Calculated properties

rev-vdW-DF2//r²SCAN+rVV10 predicts that (cyclopentadienyl)tris(dimethylamido)hafnium adsorbed on a full inhibitor layer of pivalic acid (bound by tBuCOOH → C5H9O2* + ½ H2; 3.8 per nm²) on bare Ru(0001) surface (in-plane cell area 1.57 nm²) (remark: not checked against measurements) has a molecular adsorption energy (negative if bound) of -0.55 eV. r²SCAN+rVV10 gives W(CO)6 adsorbed on amorphous Al₂O₃ with 7.2 OH per 100 Å² of surface (in-plane cell area 1.11 nm²) (remark: not checked against measurements; includes a surface proton's move; one patch of a glass that a learned potential made; the slab has a lower form) a molecular adsorption energy (negative if bound) of -0.81 eV. HSE06-D3(BJ)//r²SCAN+rVV10 predicts that acetylacetone (enol) adsorbed on beta-Si₃N₄ (0001) with 6.0 OH and 6.0 NH groups per nm² (in-plane cell area 1.50 nm²) (remark: not checked against measurements; the slab has a lower form) has a molecular adsorption energy (negative if bound) of -0.78 eV. r²SCAN+rVV10 gives isopropoxodimethylaluminium adsorbed on a full inhibitor layer of butanethiol (bound by BuSH → C4H9S* + ½ H2; 6.1 per nm²), less one molecule per cell, on bare Cu(111) surface (in-plane cell area 1.48 nm²) (remark: not checked against measurements; the inhibitors move aside, over an unknown barrier) a molecular adsorption energy (negative if bound) of -0.90 eV. r²SCAN+rVV10 predicts that (cyclopentadienyl)tris(dimethylamido)hafnium adsorbed on a full inhibitor layer of C6H6 (bound by C6H6 → C6H5* + ½ H2; 2.7 per nm²) on bare W(110) surface (in-plane cell area 1.48 nm²) (remark: not checked against measurements) has a molecular adsorption energy (negative if bound) of -0.91 eV. rev-vdW-DF2//r²SCAN+rVV10 gives butanoic acid adsorbed on amorphous HfO₂ with 6.7 OH per 100 Å² of surface (in-plane cell area 1.19 nm²) (remark: not checked against measurements; one patch of a glass that a learned potential made) a molecular adsorption energy (negative if bound) of -1.33 eV. HSE06-D3(BJ)//r²SCAN+rVV10 gives tricarbonyl(trimethylenemethane)ruthenium adsorbed on a full inhibitor layer of acetylacetone (enol) (bound by Hacac + OH* → C5H7O2* + H2O; 3.0 per nm²), less one molecule per cell, on hydroxylated m-ZrO₂(1̄11) with 4.5 bridging OH/nm² (in-plane cell area 1.33 nm²) (remark: not checked against measurements; the reference layer relaxed to a lower form) a molecular adsorption energy (negative if bound) of -0.67 eV. rev-vdW-DF2//r²SCAN+rVV10 gives tetrakis(dimethylamido)hafnium adsorbed on a full inhibitor layer of ethanol (bound by EtOH + OH* → C2H5O* + H2O; 4.7 per nm²) on amorphous Ta₂O₅ with 4.7 OH per 100 Å² of surface (in-plane cell area 1.27 nm²) (remark: not checked against measurements; one patch of a glass that a learned potential made; the slab has a lower form) a molecular adsorption energy (negative if bound) of -0.99 eV. optB88-vdW//r²SCAN+rVV10 gives tetrakis(dimethylamido)hafnium adsorbed on a full inhibitor layer of 3-hexyne (bound by hexyne + H* → C6H11*; 2.8 per nm²), less one molecule per cell, on Cu₂O(100) with 5.6 bridging OH/nm² (model of native copper oxide) (in-plane cell area 1.43 nm²) (remark: not checked against measurements) a molecular adsorption energy (negative if bound) of -1.07 eV. RPBE//r²SCAN+rVV10 gives tricarbonyl(2,3-dimethylbutadiene)ruthenium adsorbed on bare TiN(100) (1.16 nm² cell) (remark: not checked against measurements) a molecular adsorption energy (negative if bound) of 0.66 eV. ωB97M-V//r²SCAN+rVV10 gives benzoic acid adsorbed on amorphous SiO₂ with 4.1 OH per 100 Å² of surface (in-plane cell area 1.45 nm²) (remark: not checked against measurements; one patch of a glass that a learned potential made; the slab has a lower form) a molecular adsorption energy (negative if bound) of -1.42 eV. r²SCAN+rVV10 predicts that tricarbonyl(trimethylenemethane)ruthenium adsorbed on amorphous Si₂N₂O functionalized with NH₂ at 1.7/nm², OH at 3.4/nm² and NH at 3.4/nm² (in-plane cell area 1.18 nm²) (remark: not checked against measurements; one patch of a glass that a learned potential made; the slab has a lower form) has a molecular adsorption energy (negative if bound) of -0.73 eV. ωB97M-V//r²SCAN+rVV10 gives MoO2Br2 adsorbed on AlN(0001) with 3/4 ML NH₂ and 1/4 ML NH₃ on the top-layer Al atoms (in-plane cell area 1.00 nm²) (remark: not checked against measurements; includes a surface proton's move; the polar slab has an unscreened field) a molecular adsorption energy (negative if bound) of -0.69 eV. optB88-vdW//r²SCAN+rVV10 predicts that MoO2Cl2 adsorbed on a full inhibitor layer of trimethylamine (bound by NMe3 → C3H8N* + ½ H2; 3.3 per nm²) on bare Mo(110) surface (in-plane cell area 1.54 nm²) (remark: not checked against measurements) has a molecular adsorption energy (negative if bound) of -4.35 eV. optB88-vdW//r²SCAN+rVV10 gives tricarbonyl(2,3-dimethylbutadiene)ruthenium adsorbed on 2×1-reconstructed Si(100) with both atoms of each dimer terminated by one Cl apiece (in-plane cell area 1.18 nm²) (remark: not checked against measurements) a molecular adsorption energy (negative if bound) of -0.69 eV. HSE06-D3(BJ)//r²SCAN+rVV10 gives dicarbonyl(cyclopentadienyl)(ethyl)ruthenium adsorbed on amorphous TiO2 with 4.1 OH per nm² (1.46 nm² cell) (remark: not checked against measurements; one patch of a glass that a learned potential made) a molecular adsorption energy (negative if bound) of -1.17 eV. rev-vdW-DF2//r²SCAN+rVV10 predicts that tricarbonyl(trimethylenemethane)ruthenium adsorbed on a full inhibitor layer of acetic acid (bound by AcOH → C2H3O2* + ½ H2; 6.8 per nm²) on bare Co(0001) surface (in-plane cell area 1.47 nm²) (remark: not checked against measurements) has a molecular adsorption energy (negative if bound) of -0.42 eV.